## AlHg2AgTe4 (I-42m)
perturbation theory for the dielectric response (r2SCAN) results
electronic permittivity behind the polarons: 10.50

## Cs3SbS3 (P213)
perturbation theory for the dielectric response (r2SCAN) results
electronic permittivity behind the polarons: 3.58

## PbCa3S4 (R-3m)
perturbation theory for the dielectric response (r2SCAN) results
electronic permittivity behind the polarons: 5.66

## NaTeF5 (Pnma)
perturbation theory for the dielectric response (r2SCAN) results
electronic permittivity behind the polarons: 2.19

## CuMg2InSe4 (I-42m)
perturbation theory for the dielectric response (r2SCAN) results
electronic permittivity behind the polarons: 6.37